First-principles data

formula  symmetry  method  result
InSc2AgTe4  #63  r2SCAN+rVV10  interband ε2 (3 eV) 15; interband ε2 (5 eV) 8.1
Al3ScTh2  #194  r²SCAN  interband ε2 (0.5 eV) 105; interband ε2 (0.75 eV) 68; interband ε2 (1 eV) 62; interband ε2 (1.25 eV) 48; interband ε2 (1.5 eV) 39; interband ε2 (2 eV) 30
AuPt4Pd2  #12  r²SCAN  interband ε2 (0.5 eV) 202; interband ε2 (0.75 eV) 93; interband ε2 (1 eV) 56; interband ε2 (1.25 eV) 41; interband ε2 (1.5 eV) 31; interband ε2 (2 eV) 19
Ta6AlC3S6  #12  r²SCAN  interband ε2 (0.5 eV) 34; interband ε2 (0.75 eV) 24; interband ε2 (1 eV) 15; interband ε2 (1.25 eV) 9.3; interband ε2 (1.5 eV) 5.3; interband ε2 (2 eV) 5.8
Ti2ZrN4  #63  r²SCAN  interband ε2 (3 eV) 15; interband ε2 (5 eV) 9.1
Nb2CS MAX phase  -  r²SCAN  interband ε2 (3 eV) 9.7; interband ε2 (5 eV) 11
Ni5Y2B4  #12  r²SCAN  interband ε2 (0.5 eV) 57; interband ε2 (0.75 eV) 40; interband ε2 (1 eV) 31; interband ε2 (1.25 eV) 29; interband ε2 (1.5 eV) 25; interband ε2 (2 eV) 14
Ni4CaP2  #136  r²SCAN  interband ε2 (3 eV) 8.6; interband ε2 (5 eV) 6.1
ScYCSe  #187  r²SCAN  interband ε2 (3 eV) 5.9; interband ε2 (5 eV) 8.4
GaTa3C  #63  r²SCAN  interband ε2 (3 eV) 16; interband ε2 (5 eV) 9.8
Y8Si3AsTe4  #166  r2SCAN+rVV10  interband ε2 (0.5 eV) 0.44; interband ε2 (0.75 eV) 1.1; interband ε2 (1 eV) 3.4; interband ε2 (1.25 eV) 9.3; interband ε2 (1.5 eV) 12; interband ε2 (2 eV) 11
Sn2MgSr  #123  r²SCAN  interband ε2 (0.5 eV) 113; interband ε2 (0.75 eV) 48; interband ε2 (1 eV) 24; interband ε2 (1.25 eV) 17; interband ε2 (1.5 eV) 14; interband ε2 (2 eV) 11